First-principles data

Within derived from a search for surface states (r2SCAN), Ca2SnO4 (dicalcium stannate) [Pbam] (remark: may differ on a face or cut of like energy) is found to have a share of the crystal's semilocal gap that the face keeps of 82 %.